[DFT-r2SCAN] SrCa3FePtO8 [Amm2]: density = 5.469 g/cm³, mean distance to the nearest neighbour = 2.037 Å, lattice constant a = 5.474 Å, lattice constant b = 5.420 Å, lattice constant c = 12.01 Å, mean distance from Sr to its 9 nearest neighbours = 2.649 Å
[DFT-r2SCAN] orthorhombic ordered Mg0.5Cd0.5Zr3 [Cmmm]: density = 6.362 g/cm³, mean distance to the nearest neighbour = 3.112 Å, lattice constant a = 6.243 Å, lattice constant b = 9.172 Å, lattice constant c = 6.237 Å, mean distance from Mg to its 12 nearest neighbours = 3.163 Å
[DFT-r2SCAN] tetragonal Ag2Sc6Cd3Mg [I4mm]: density = 5.489 g/cm³, mean distance to the nearest neighbour = 2.990 Å, lattice constant a = 4.903 Å, lattice constant c = 21.32 Å, mean distance from Mg to its 14 nearest neighbours = 3.254 Å, mean distance from Cd to its 14 nearest neighbours = 3.247 Å
[DFT-r2SCAN] orthorhombic Al3Sr2 [Cmcm]: density = 2.863 g/cm³, mean distance to the nearest neighbour = 2.971 Å, lattice constant a = 4.519 Å, lattice constant b = 28.64 Å, lattice constant c = 4.591 Å, mean distance from Al to its 2 nearest neighbours = 2.670 Å
[DFT-HSE06] monoclinic Bi2Sr2O4BrCl [Pm]: density = 5.630 g/cm³, mean distance to the nearest neighbour = 2.362 Å, lattice constant a = 7.003 Å, lattice constant b = 4.253 Å, lattice constant c = 7.916 Å, β of the conventional cell = 104.9 °
[DFT-PBEsol] Na2Ge2BiSbTe6 [Cm]: density = 6.045 g/cm³, mean distance to the nearest neighbour = 3.025 Å, lattice constant a = 23.43 Å, lattice constant b = 4.282 Å, lattice constant c = 7.435 Å, β of the conventional cell = 108.5 °
[r2SCAN+D3(BJ)] rhombohedral ordered PtTe0.875Se0.125 [R3m]: density = 11.72 g/cm³, mean distance to the nearest neighbour = 2.560 Å, lattice constant a = 7.862 Å, lattice constant c = 20.11 Å, mean distance from Te to its 3 nearest neighbours = 2.592 Å, mean distance from Se to its 3 nearest neighbours = 2.469 Å
[DFT-r2SCAN] monoclinic RhCuNb10 [C2/m]: density = 8.855 g/cm³, mean distance to the nearest neighbour = 2.764 Å, lattice constant a = 9.142 Å, lattice constant b = 6.629 Å, lattice constant c = 7.157 Å, β of the conventional cell = 108.7 °